DFT results

formula	space group	system	theory	remark	result
NaLi₂AsS₄	Pna2₁	-	DFT-r2SCAN	-	computed band gap 2.62 eV
Li15(N3)Te7	Cm	-	DFT-HSE06	-	computed least direct gap 2.97 eV; density 3.14 g/cm³; energy above competing phases 58 meV/atom
SrAg₂Ge₂	I4/mmm	-	DFT-PBEsol	-	phonon-limited resistivity at 300 K along the best direction 8.16 μΩ cm; ratio of the highest to the lowest resistivity by direction 1.89; phonon-limited resistivity at 77 K by Ziman's formula 2.19 μΩ cm; rise of the phonon-limited resistivity with temperature at 300 K 0.352 % per K; Drude lifetime of the electrons at 300 K 13.7 fs; plasma energy in PBEsol 5.48 eV
LiCaBi	Pnma	-	r2SCAN+rVV10	without LO-TO splitting	top optical phonon 352 cm-1
ScAlTe	P4/nmm	wavelength: 800, thickness: 10	DFT-PBEsol	-	chroma C* 4; share of sunlight that a flat surface absorbs 45 %; transmittance of daylight through a film 10 nm thick 25 %; width of the hyperbolic range of photon energy 0.00 eV; contrast of the reflectance between polarisations at 800 nm 11 points
Na₂TiWO₆	R3	-	DFT-HSE06	-	computed band gap 3.80 eV
ZrTiGe₂	Cmcm	-	a learned potential, Reuss's bound at 300 K, on a structure that the potential relaxed and DFT didn't	-	Reuss bulk modulus at 300 K by a learned potential 117.8 GPa
BaTaNbO6	P3c1	-	DFT-PBEsol	-	mean linear thermal expansion at 300 K in the full quasi-harmonic approximation by PBEsol 5.1 10⁻⁶/K; share of the other modes' expansion at 300 K that stiffening modes cancel, by PBEsol 29 %; thermal pressure coefficient from 300 to 1000 K by PBEsol 1.43 MPa/K